{"formula": "amorphous Ga2O3", "case": "O atom (bonded to 3 Ga; 2.66 Å from the defect) at an O vacancy holding one H (charge -1; as H on metal; the missing O was bonded to 3 Ga; nearest metals Ga at 1.7 Å, Ga at 1.9 Å, Ga at 2.1 Å, Ga at 3.1 Å and Ga at 3.3 Å)", "xc": "r²SCAN", "remark": "not checked against measurements; a learned potential made the glass; metals trap two of the electrons; includes a lasting rearrangement of the glass; without the cell's charged background, about 0.2 eV higher per unit of positive charge; with the core hole its sign may differ", "initial-state ΔBE(O 1s) vs. the O mean in the defect-free film [eV]": -0.12, "initial-state O 1s core-level binding energy shift relative to the same atom in the defect-free structure [eV]": 0.12}
{"formula": "solid Ca(C14H23)2(thf) (C14H23 has SMILES CC(C)c1cc(C(C)C)c(C(C)C)[cH-]1)", "case": "molecular crystal, space group C2/c, 2 formula units per primitive cell, hypothetical packing copied from the Sr analogue", "xc": "rev-vdW-DF2", "remark": "this method missed its lab check on differences between like compounds; this functional's sublimation energies depend on the pseudopotentials", "enthalpy of sublimation at 298 K [kJ/mol]": 171.6}
{"formula": "low-cristobalite SiO2(101) carrying 4.9 single silanol (≡Si–OH) sites per nm²", "case": "etch step (*O)3Si(NH2) + HF(g) + H2O(g) → (*O)2SiF(NH2) + *OH + H2O(g) (HF breaking the Si-O back bond, with H2O as the proton's relay), computational cell spanning 1.63 nm² in the surface plane", "xc": "HSE06-D3(BJ)//r²SCAN+rVV10 with a ωB97M-V cluster correction", "remark": "not checked against measurements; a proton is already shared or passed in the adsorbed state; other bonds change too", "total adsorption energy of the two co-adsorbed reactants (negative for exothermic adsorption) [eV]": -1.47}
{"formula": "nonpolar orthorhombic Pbcn polymorph of Hf0.75Zr0.25O2 at an Ga cation fraction of 12.5% and a compensating O-vacancy site fraction of 3.12%", "case": "cell and ions relaxed to zero stress, single Hf21Zr7Ga4O62 SQS cell", "xc": "r²SCAN+rVV10", "CN_eff(O)": 2.9, "mean bond length at O sites [angstrom]": 2.060}
{"formula": "4H-SiC", "sg": "P63mc", "case": "Sc on Si's site next to a vacancy of C, 4H polytype, charge -2, spin 1/2, on the hexagonal site of C and the quasi-cubic site of Si, about Cs symmetry", "xc": "r²SCAN on HSE06 geometries", "total net spin on carbon atoms [electrons]": 0.25, "total net spin on scandium atoms [electrons]": 0.21, "total net spin on silicon atoms [electrons]": 0.54}
{"formula": "transition structure for formation of BHBr2 and SiHBrCl2 via gas-phase ligand exchange of BBr3 with SiH2Cl2", "case": "reaction path with spin multiplicity 1", "xc": "ωB97X-D3(BJ)", "r(B–Br) for the bond being broken [angstrom]": 2.05, "breaking-bond B-Br MBO": 0.90, "r(Si–H) for the bond being broken [angstrom]": 1.66, "breaking-bond Si-H MBO": 0.47, "interatomic distance R(B-H) of the incipient bond [angstrom]": 1.28, "Mayer bond order (MBO) of the B–H bond being formed": 0.49}
{"formula": "amorphous 1:2:1 indium-gallium-zinc oxide", "case": "In atom (bonded to 4 O; to 5 O without the defect; 2.87 Å from the defect) at an O vacancy (charge 0; the missing O was bonded to 1 In, 1 Ga and 1 Zn; nearest metals Ga at 1.7 Å, Zn at 1.7 Å, In at 2.9 Å, Ga at 3.1 Å and Ga at 3.2 Å)", "xc": "r²SCAN", "remark": "not checked against measurements; a learned potential made the glass; includes a lasting rearrangement of the glass; with the core hole its sign may differ", "initial-state ΔBE(In 1s) vs. the In mean in the defect-free film [eV]": 0.95, "initial-state In 1s core-level binding energy shift relative to the same atom in the defect-free structure [eV]": 0.30}
{"formula": "gas-phase reaction Sc(SiH3)3 → Sc(SiH3)2 + SiH3", "xc": "ωB97M-V//PBE0-D3(BJ)", "remark": "not checked against measurements; unsure, as CCSD(T) disagrees", "ΔG_rxn at 700 K and 1 bar [kJ/mol]": 97}
{"formula": "LiF (100) surface", "case": "ligand transfer F* + BCl3 → Cl* + BFCl2, which hands Cl to a top Li atom (originally bonded to 5 F), simulation cell with a 1.18 nm² cross-section parallel to the surface", "xc": "ωB97M-V//r²SCAN+rVV10", "remark": "not checked against measurements", "energy of the deepest minimum found relative to the separated reactants [eV]": -1.20, "E(separated products) − E(most strongly bound state found) [eV]": 0.84}
{"formula": "CHCHCHCHCH(ads) → CHCHCHCH(ads) + CH(ads) on Ni2Al3(10-11) with Al termination", "xc": "harmonic transition-state theory on RPBE//rev-vdW-DF2", "log10 of the forward rate coefficient in s⁻¹ at 200 °C": 5.7, "log10 of the forward rate coefficient in s⁻¹ at 300 °C": 7.1, "log10 of the forward rate coefficient in s⁻¹ at 400 °C": 8.1, "log10 kb (s⁻¹ per site, unit coverages) at 300 °C": 0.1}
{"formula": "Si–N bond cleavage by aqueous OH⁻ in the silicon nitride cluster model SiF3-N(SiH3)2", "case": "explicit solvation by 2 further H2O, 1 mol dm⁻³ etchant, by an associative mechanism", "xc": "ωB97M-V/SMD//B3LYP-D4", "remark": "this method missed its lab check; no saddle was found, so a constrained structure stands in for it; in ωB97M-V/SMD it lies below a neighboring minimum, so is no barrier from that side", "Gibbs free energy of the first transition state (Si-O bond formation and H transfer) relative to the separated reactants at 25 °C [kJ/mol]": 32.0}
{"formula": "diamond-cubic germanium", "case": "Ga_Ge-Si_Ge associate, at the experimental lattice parameters, charge state -1", "xc": "r²SCAN", "remark": "such values missed their lab check; one k-point can split like atoms by about 0.3 eV", "mean initial-state Ge 2p binding energy shift of 3 atoms at 3.0 Å from the defect centre, relative to the pristine crystal [eV]": -0.27, "mean initial-state Ge 2p binding energy shift of 3 atoms at 3.1 Å from the defect centre, relative to the pristine crystal [eV]": -0.55, "mean initial-state Ge 2p binding energy shift of 4 atoms at 4.1 Å from the defect centre, relative to the pristine crystal [eV]": -0.17, "initial-state ΔEB(Ge 2p) w.r.t. perfect crystal (avg. of 3 atoms at r = 4.2 Å from defect center, lower-valued of 2 site types at this r) [eV]": -0.25, "initial-state Ge 2p core-level binding energy shift relative to the pristine crystal, averaged over 2 atoms at 4.2 Å from the defect center (higher value of 2 inequivalent site types at that distance) [eV]": -0.17}
{"formula": "hydroxylated hexagonal La2O3(0001), with 10.0 OH per nm²", "case": "O atom (in C6H17HfN2O; bonded to H and Hf, and to La of the surface; accepting an H bond from O) of the adsorbed product of the step O-Hf(NEtMe)3* + H2O → O-Hf(NEtMe)2(OH)* + HNEtMe (earlier: Hf(NEtMe)4 binds at O-H and loses NEtMe as HNEtMe), coverage 0.83 per nm²", "xc": "r²SCAN on r²SCAN+rVV10 geometries", "remark": "one of several forms of this termination; the surface is metastable, as it has a lower form; the product may have lower forms", "Q_Bader of O (ground state) [e]": -1.31}
{"formula": "the gas-phase oxidative addition RuCl2(CO)2 + CH3OH → RuH(CH3O)Cl2(CO)2", "xc": "ωB97M-V//ωB97X-D3(BJ)", "remark": "this method missed its lab check on activation energies", "activation enthalpy ΔH‡ at 298 K for the singlet pathway from isolated reactants [kJ/mol]": 124.3}
{"formula": "titanium trialuminide", "sg": "I4/mmm", "case": "N_i-V_Al associate, vacancy on the 4d Al site of the D0₂₂ structure", "xc": "RPBE + defect scattering theory", "remark": "not checked against measurements", "orientationally averaged specific residual resistivity (dilute limit) [μΩ cm per at.%]": 25.2}
{"formula": "single interstitial Sb atom in a-SiBCN:H with 8% H", "case": "q = +4, EF = Eg/2 above the VBM, average of the lowest-energy sites of all cells", "xc": "PBEsol on r²SCAN geometries", "remark": "not checked against measurements; the glass is a bond-switching model; the guest binds to a flaw of the glass in some cells; the glass settled further in some cells; this method may prefer other sites", "E_sol (ref. bulk Sb) [eV]": 5.26, "incorporation energy relative to an isolated Sb atom [eV]": 2.16}
{"formula": "an antiparallel bilayer of Sb2Te3 in AbCaB BaCbA stacking", "case": "sites lettered from the bottom, anions in capitals", "xc": "optB86b-vdW", "remark": "not checked against measurements; sensitive to the choice of valence shells", "energy relative to AbCaB CbAcB stacking [meV per unit cell]": 157.81, "interlayer distance between facing atomic planes [angstrom]": 3.852}
{"formula": "gaseous Hf(SH)", "case": "name: (sulfanyl)hafnium", "xc": "G0W0@ωB97X-D3(BJ)//ωB97X-D3(BJ)", "remark": "not checked against measurements", "BE of occupied level 1 (levels counted from the highest, degeneracies grouped) [eV]": 6.6, "BE of occupied level 2 (levels counted from the highest, degeneracies grouped) [eV]": 6.8, "BE of occupied level 3 (levels counted from the highest, degeneracies grouped) [eV]": 7.4, "BE of occupied level 4 (levels counted from the highest, degeneracies grouped) [eV]": 10.1, "BE of occupied level 5 (levels counted from the highest, degeneracies grouped) [eV]": 11.2, "BE of occupied level 6 (levels counted from the highest, degeneracies grouped) [eV]": 13.9}
{"formula": "metathesis reaction ScCl3 + SiF4 → ScCl2F + SiClF3 in the gas phase", "xc": "PW6B95-D3(BJ)//ωB97X-D3(BJ)", "remark": "not checked against measurements", "ΔH of reaction at 298 K [kJ/mol]": 36.8}
{"formula": "one Br atom on a free-standing trigonal-prismatic (1H) MoS2 monolayer with one missing S in each face at the closest possible spacing", "case": "at the maximum of the minimum-energy path through the sheet", "xc": "HSE06-D3(BJ) on r²SCAN+rVV10 geometries", "remark": "bonds of the sheet break open; new bonds form within the sheet", "net spin moment [μ_B]": 1, "size of the largest atomic magnetic moment antiparallel to the main moment, integrated over its PAW sphere [μ_B]": 0.30, "largest on-site moment in the PAW sphere, magnitude [μ_B]": 1.06, "theoretical zone-center energy gap in a periodic sheet of 79 atoms [eV]": 0.95}
{"formula": "zirconium diboride", "sg": "P6/mmm", "case": "point defect Ag_i", "xc": "RPBE on r²SCAN geometries", "remark": "not checked against measurements; may not be converged with the cell's size; it pushes an atom of B off its site", "dissolution energy of Ag, referenced to bulk Ag [eV]": 9.48}
{"formula": "non-crystalline In-Zn oxide of metal composition In:Zn = 1:5", "case": "Zn atom (bonded to 4 O; 3.08 Å from the defect) at interstitial H (charge -1; as a hydroxyl; nearest metals Zn at 2.4 Å, Zn at 2.6 Å, Zn at 2.7 Å, Zn at 2.9 Å and Zn at 3.0 Å)", "xc": "r²SCAN", "remark": "such values missed their lab check; a learned potential made the glass; it may ionize in a larger cell; metals trap two of the electrons, and in HSE06 such forms are almost never as stable as charge +1", "⁶⁷Zn quadrupole coupling C_Q (eQV_zz/h) [MHz]": -26.5, "asymmetry parameter η of the electric field gradient tensor": 0.67}
{"formula": "gaseous SiCl(NMe2)3", "case": "name: chlorotris(dimethylamino)silane", "xc": "G0W0@ωB97X-D3(BJ)//ωB97X-D3(BJ)", "BE of occupied level 13 (levels counted from the highest, degeneracies grouped) [eV]": 17.4}
{"formula": "amorphous 4:1:1 indium-gallium-zinc oxide", "case": "O atom (bonded to 4 In; 3.19 Å from the defect) at interstitial H (charge +1; as a hydroxyl; nearest metals In at 2.5 Å, Zn at 2.5 Å, In at 2.6 Å, In at 2.8 Å and In at 3.0 Å)", "xc": "r²SCAN", "remark": "such values missed their lab check; a learned potential made the glass; the sign means little, as η is near 1", "¹⁷O quadrupole coupling constant (C_Q) [MHz]": -1.77, "asymmetry parameter η of the electric field gradient tensor": 0.91}
{"formula": "h-boron nitride", "sg": "P6_3/mmc", "case": "N_B-H_i associate, at the measured lattice, charge 0, spin 1/2, about Cs symmetry, nucleus: H with 1 N at 1.00 Å, part of the defect, 1.99 Å from the atom with the most spin", "xc": "DD-PBE0 on HSE06 geometries", "A_iso(¹H) [MHz]": 5.89, "¹H dipolar hyperfine coupling T (A∥ = a_iso + 2T) [MHz]": 6.74, "spin density integrated over the atom's Voronoi cell [electrons]": 0.012}
{"formula": "an extra C atom in amorphous TiN", "case": "in one cell, at the highest saddle of the easiest endless path, with nearby atoms N 1.44, Ti 2.00, Ti 2.08, Ti 2.24, Ti 2.26, Ti 2.35 Å away", "xc": "r²SCAN", "remark": "a learned potential made the glass; no mode is imaginary here, as the unstable one also moves the host", "vibration frequency of the softest of the three carbon modes in a static host [cm-1]": 407, "ν2 of C (fixed host, ν1 ≤ ν2 ≤ ν3) [cm-1]": 576, "ν_max of the three C modes (host fixed) [cm-1]": 795}
{"formula": "amorphous 2:3:1 indium-gallium-zinc oxide", "case": "In atom (with a share of the trapped electrons; neighbours O at 2.14, 2.15 and 2.17 Å; nearest metal Ga at 2.69 Å; 1.69 Å from the defect) at an O vacancy (charge 0; the missing O was bonded to 1 In and 2 Ga; nearest metals Ga at 1.6 Å, In at 1.7 Å, Ga at 2.8 Å, Ga at 3.2 Å and Ga at 3.6 Å)", "xc": "r²SCAN", "remark": "not checked against measurements; a learned potential made the glass; includes a lasting rearrangement of the glass; with the core hole its sign may differ", "initial-state ΔBE(In 1s) vs. the In mean in the defect-free film [eV]": 0.19, "initial-state In 1s core-level binding energy shift relative to the same atom in the defect-free structure [eV]": 0.27}
{"formula": "cubic BN (F-43m) containing 5.3×10²¹ cm⁻³ substitutional C on B sites (6.25% site fraction)", "case": "non-SOC calculation, ordered array of charge-neutral dopants, undoped r2SCAN cell parameters, dopant point group 3m", "xc": "LAK on r²SCAN geometries", "remark": "not checked against measurements", "total magnetization per dopant atom [μ_B]": 1, "local spin moment m_C [μ_B]": 0.46, "local magnetic moment on the neighbors of C [μ_B]": 0.12}
{"formula": "dissociation of adsorbed SiH3Cl into adsorbed SiH2Cl and adsorbed H on the Si-terminated (011) surface of PtSi (b < a < c setting) precovered with 5.1 F per nm²", "case": "1.58 nm² of surface per periodic cell", "xc": "harmonic transition-state theory on optB88-vdW//rev-vdW-DF2", "remark": "the same calculation in rev-vdW-DF2 missed its lab check on clean surfaces' barriers; any barrier to entering the layer is left out", "log10(sr) at 300 °C, with sr the reactive sticking coefficient without blocking by the layer": -5.6}
{"formula": "diamond(111), with one H on each top C atom, after adsorbing 1.1 HF per nm²", "case": "0.88 nm² cell", "xc": "r²SCAN+rVV10", "remark": "a rebuilt layer, which a real surface needn't reach; this coverage is unstable against its neighbours, or a lower structure was missed; this method missed its lab check on level shifts", "HOMO level of the slab's upper half relative to vacuum [eV]": -4.25, "lowest unoccupied state in the upper half of the slab, referenced to the vacuum level [eV]": -0.59}
{"formula": "bare Ru(0001)", "case": "N atom (bonded to 2 C and Mo) of intact adsorbed Mo(NtBu)2(NMe2)2, coverage 0.63 per nm²", "xc": "RPBE ΔSCF on r²SCAN+rVV10 geometries", "remark": "not checked against measurements; partly dissociated, with a bond stretched by over 18%", "core-level N 1s binding-energy shift (relative to N bonded to 2 C and Mo in gaseous Mo(NtBu)2(NMe2)2, after adding the adsorbate-free surface's work function) [eV]": -0.34}
{"formula": "isolated Re adatom on Rh(110)", "xc": "GGA-PBEsol", "remark": "the same calculation in r2SCAN+rVV10 missed its lab check on metal adatoms; the adatom is metastable, as it's lower once it enters or rearranges the surface", "Ead, free-atom reference (negative for exothermic adsorption) [eV]": -7.303}